compound & case & method & remark & segregation energy, E_seg, with respect to the most stable bulk site in Ru (negative for attraction) [eV] \\
\hline
Mg diffusion along the (11-22)[1-100] symmetric tilt grain boundary in hcp Ru & - & RPBE & the same calculation in r2SCAN missed its lab check & -0.46 \\
Si diffusion along the coincidence interface of Ru(0001) with Si-terminated 3C-SiC(111) & 4:3 coincidence cell, rotation angle 30°, SiC strained by 1.4% and 1.4% & RPBE & the same calculation in r2SCAN missed its lab check; an idealized interface & -0.50 \\